Simulation summary

crystal, symmetry, theory, ΔH_f [eV/atom]
Zr3GeO8, I-42m, LDA, -3.39